Computed values

| Compound | Symmetry | Case | Functional | Remark | CBM depth below vacuum [eV] | measured |
|---|---|---|---|---|---|---|
| Hg2Zn3S4Se | Cm | (010) facet, 3.9 Å film | HISS | - | 3.44 | - |
| In2S3 | R-3c | (11-20) surface, 6.6 Å film | HSE12s | - | 5.00 | - |
| InGa5Te4S2 | Cm | two-dimensional crystal, 3 layers | HISS | doubtful | 3.85 | - |
| CdSbSe2I | C2/m | (110) surface, 7.9 Å film | HISS+SOC | - | 4.12 | - |
| silicon dioxide | P21/c | (001) facet, 4.1 Å film | HSE06 hybrid DFT | - | 2.17 | SiO2 (phase not stated): electron affinity = 0.9 eV |
| ScCuOS | P4/nmm | (101) facet, 13.2 Å film | DFT-LDA | doubtful: the cells may differ in a second way, such as a distortion that only some of them made, so their differences needn't come from the stated change | 3.54 | - |
| PbCd2ZnSe4 | Cm | (010) facet, 6.4 Å film | HSEsol | - | 3.45 | - |
| thorium(IV) chloride | I41/a | (001) facet, 12.8 Å film | HISS+SOC | - | 3.70 | - |
| TlHgCl3 | Pnma | (010) facet, 8.6 Å film | r2SCAN meta-GGA | - | 3.69 | - |
| niobium dioxide | P21/c | (001) facet, 10.1 Å film | vdW-DF-cx | - | 4.26 | - |
| CdZn3Se2Te2 | R3m | (11-20) surface, 6.3 Å film | HSE06 hybrid DFT | - | 3.44 | - |
| MgZn2Se2Te | Imm2 | (100) facet, 6.2 Å film | DFT-LDA | - | 3.65 | - |
| CoSb2F12 | P-1 | sheet, 1 layer | HSE06 hybrid DFT | - | 5.35 | - |
| lead sesquioxide | P21/c | (001) facet, 14.4 Å film | r²SCAN+rVV10 | - | 4.38 | - |
| In2GaTeSe2 | Cm | two-dimensional crystal, 1 layer | HSE06+D3 | doubtful | 3.79 | - |
| MgSnSi2O6 | C2/c | (001) surface, 10.3 Å film | HSE06 hybrid DFT | - | 2.41 | - |
| BiIn2SbTe6 | Pm | two-dimensional crystal, 1 layer | PBEsol+D3 | doubtful | 4.51 | - |
| LiSnBr3 | P21/m | (010) facet, 6.5 Å film | DFT (PBEsol) | - | 3.77 | - |
| Sr2ScO3F | P4/nmm | (100) facet, 6.0 Å film | DFT (PBEsol) | - | 1.44 | - |
| HfZrTiS6 | Cm | two-dimensional crystal, 2 layers | r²SCAN+D3(BJ) | - | 5.64 | - |
| Hg3ZnS4 | Cm | (010) facet, 8.1 Å film | DFT (PBEsol) | - | 4.69 | - |
| AgBS2 | C2/c | (001) surface, 6.9 Å film | BEEF-vdW | - | 4.11 | - |
| BeCu2Br4 | I-42m | (100) facet, 14.0 Å film | r²SCAN+SOC | - | 3.29 | - |
| Ca2PbBr6 | C2/m | sheet, 1 layer | r²SCAN+rVV10+SOC | - | 3.90 | - |